First-principles data

Task: estimate the DFT-PBEsol result for the Ti2CrSi6(001) surface (#21) (12.9 Å slab) (remark: doubtful: it includes the strain energy of another functional's geometry).
Answer: E_surf 2.17 J m-2

Q: What does DFT-PBE give for a P-on-Ge substitution (P_Ge) (next to 4 Si) in Sn2Si3Ge5 (#44) (doped with 20% phosphorus)?
A: The lattice parameter along the a axis is 4.328 Å, the b-axis length is 20.32 Å, the c-axis length is 5.466 Å, the average distance from the dopant site to its 4 nearest neighbors is 2.344 Å and the relative change in volume per atom is -3.459 %.

Q: What does LAK give for the neutral N vacancy (V_N) (site 1 of 2) in Li16Nb2N8O (#148) (27-atom supercell, elemental reference states) (remark: doubtful: it includes the strain energy of another functional's geometry)?
A: The energy of formation is 4.72 eV.

Q: What does PBE+D3(BJ) give for TaWS4 (#187) (remark: doubtful)?
A: The DOS within ~0.4 eV of EF is 0.332 states/eV per atom.

Task: estimate the DFT-PBE result for the Ti3Nb2N5(110) surface (#139) (8.6 Å slab).
Answer: DOS within ~0.2 eV of EF 0.403 states/eV per atom

Task: estimate the DFT-PBE result for a film with its surfaces parallel to the (100) planes of Ag3Sn (roughly 7 Å in thickness, outermost Ag sites occupied by Pd) (remark: doubtful).
Answer: DOS within ~0.2 eV of EF 0.383 states/eV per atom

Q: What does r²SCAN+rVV10 give for LiMoC2 (#166) (remark: doubtful: it includes the strain energy of another functional's geometry)?
A: The formation energy per atom is 0.52 eV/atom.

Q: What does PBE+D3 give for GaBAsSb (#160)?
A: The electron band mass is 0.30 m₀.

Task: estimate the PET-MAD-S 1.6+D3(BJ) (machine-learned potential) result for W3MoO8 (#44).
Answer: V/N 11.7 Å³ per atom

Q: What does hybrid DFT (HSE06) give for the neutral As vacancy (V_As) (site 1 of 4) in Al5PAs4 (#8) (supercell of 30 atoms) (remark: doubtful)?
A: The total spin magnetic moment of the cell is 1 Bohr magnetons.

Q: What does DFT (r2SCAN) give for the half-Heusler ZrPtSn(110) surface (11.3 Å slab)?
A: The average distance from each atom to its closest neighbor is 2.698 Å, the slab thickness between the outermost nuclei is 9.437 Å and the shortest interatomic distance d_min is 2.597 Å.

Q: What does WC give for the (0001) surface of trigonal Te (P3121) (7.9 Å film) (remark: doubtful: it includes the strain energy of another functional's geometry)?
A: The E_surf is 0.57 J m-2.

Task: estimate the PBE+D3(BJ) result for Br substituting for S (site 2 of 3) in Ga8Se5S3 (P1) (1 in 6).
Answer: substitution energy E_sub 1.13 eV

Q: What does DFT-PBEsol give for a neutral As vacancy (next to 3 Ga and 1 In) in CuPt-ordered InGaAs2 (R3m) (28-atom cell)?
A: The average outward relaxation of the first-neighbor shell around the defect is -0.154 Å and the max. displacement of host atoms is 1.062 Å.

Q: What does DFT-PBEsol give for a neutral Bi vacancy (next to 2 Se and 4 Te) in a sheet of Bi2Sb2SeTe5 (20-atom cell) (remark: doubtful)?
A: The electron work function is 5.10 eV.

Q: What does DFT-PBEsol give for a Li-on-Mg substitution (Li_Mg) (3-fold site) in Mg2AsI (#156) ((0001) biaxial strain ε∥ = -0.75% (ordered-cell indexing), 1 of 18 sublattice sites)?
A: The lattice parameter along the a axis is 4.390 Å, the c-axis length is 7.412 Å, the average distance from the dopant site to its 3 nearest neighbors is 2.475 Å and the relative change in volume per atom is -0.011 %.

Task: estimate the DFT-PBEsol result for the (111) surface of bcc Fe (Im-3m) (8.2 Å film).
Answer: electron work function 3.91 eV
Measurements on it find a work function of 4.3 eV (single crystal, (111) face).

Task: estimate the r²SCAN+D3(BJ)-ATM result for Li3Al2GaO6 (C2/m).
Answer: V/N 8.2 Å³ per atom

Q: What does DFT (LDA) give for In2GaAl3N6 (P31m)?
A: The direction-averaged hole mass mh (harmonic mean) is 0.509 m₀, the largest normal-mode wavenumber at the simulation cell's Brillouin-zone center is 725.2 cm⁻¹ and the mixing energy relative to GaAlN2 and InAlN2 in the P3m1 structure is -4.671 meV atom⁻¹.

Task: estimate the DFT (r2SCAN) result for the columbium(110) surface (#229) (18.7 Å slab).
Answer: DOS within ~0.2 eV of EF 1.351 states/eV per atom

Task: estimate the rev-vdW-DF2 result for SnGe7Se5TeS2 (#6).
Answer: electron band mass 0.24 m₀

Task: estimate the DFT (r2SCAN) result for neutral interstitial H (H_i) in tetragonal magnesium difluoride (supercell of 24 atoms).
Answer: total spin magnetic moment of the cell 1 Bohr magnetons and maximum local spin moment 0.629 Bohr magnetons

Task: estimate the DFT (r2SCAN) result for B20 iron monosilicide.
Answer: theoretical largest energy gap near the Fermi level 0.327 eV and theoretical energy separation between the highest filled and lowest empty states 0.327 eV
Measurements on it find a band gap of 0.06 eV (B20, approximate value).

Task: estimate the DFT (r2SCAN) result for a Zn-on-Si substitution (Zn_Si) in titanium monosilicide (#62) (+2.4% equibiaxial strain parallel to (100), Zn doping level 25%).
Answer: DOS within ~0.4 eV of EF 0.618 states/eV per atom